Simulation summary

formula, space group, system, method, remark, result
Mg5ZnO6, C2/m, holes, r²SCAN with spin–orbit coupling, -, highest power factor over relaxation time (300 K) 8.3 ×10¹⁰ W/(m K² s); highest power factor over relaxation time (600 K) 26 ×10¹⁰ W/(m K² s); highest power factor over relaxation time (900 K) 37 ×10¹⁰ W/(m K² s)
As2S5, Fdd2, holes, r²SCAN with spin–orbit coupling, -, highest power factor over relaxation time (300 K) 11 ×10¹⁰ W/(m K² s); highest power factor over relaxation time (600 K) 20 ×10¹⁰ W/(m K² s); highest power factor over relaxation time (900 K) 22 ×10¹⁰ W/(m K² s)
paraelectric LiNbO3, "R-3c, No. 167", mobile electrons, r²SCAN with spin–orbit coupling, -, highest power factor over relaxation time (300 K) 34 ×10¹⁰ W/(m K² s); highest power factor over relaxation time (600 K) 77 ×10¹⁰ W/(m K² s); highest power factor over relaxation time (900 K) 120 ×10¹⁰ W/(m K² s)
HgTiO3, R-3c, electrons, HSE06 with spin–orbit coupling, -, "highest power factor over relaxation time (with a coefficient of at least 100 microvolt per K, 600 K) 7.8 ×10¹⁰ W/(m K² s)"
Hf2ZrPd4Sb4, "I-42m, No. 121", mobile holes (h⁺), r²SCAN with spin–orbit coupling, "The undoped crystal's own electrons and holes change the coefficient by 10 μV/K or more up to 10¹⁹ per cm³ at 900 K, and the second set's often at heavier doping and lower temperature too. Those values hang on the gap, and on giving electrons and holes the same relaxation time. HSE06 gives these bands a gap of 0.93 eV", highest power factor over relaxation time (300 K) 22 ×10¹⁰ W/(m K² s); highest power factor over relaxation time (600 K) 51 ×10¹⁰ W/(m K² s); highest power factor over relaxation time (900 K) 71 ×10¹⁰ W/(m K² s)
SrGeWO6, "P312, No. 149", mobile electrons, HSE06 with spin–orbit coupling, -, highest power factor over relaxation time (300 K) 5.8 ×10¹⁰ W/(m K² s); highest power factor over relaxation time (600 K) 15 ×10¹⁰ W/(m K² s); highest power factor over relaxation time (900 K) 23 ×10¹⁰ W/(m K² s)
Sr3In2P4, "Pnnm, No. 58", mobile electrons, r²SCAN with spin–orbit coupling, "The undoped crystal's own electrons and holes change the coefficient by 10 μV/K or more up to 10¹⁸ per cm³ at 900 K, and the second set's often at heavier doping and lower temperature too. Those values hang on the gap, and on giving electrons and holes the same relaxation time. r2SCAN usually makes a gap too narrow. HSE06 gives these bands a gap of 1.33 eV", "highest power factor over relaxation time (with a coefficient of at least 100 microvolt per K, 300 K) 8.2 ×10¹⁰ W/(m K² s)"
YScF6, "Fm-3m, No. 225", mobile electrons, r²SCAN with spin–orbit coupling, -, highest power factor over relaxation time (300 K) 34 ×10¹⁰ W/(m K² s); highest power factor over relaxation time (600 K) 50 ×10¹⁰ W/(m K² s); highest power factor over relaxation time (900 K) 48 ×10¹⁰ W/(m K² s)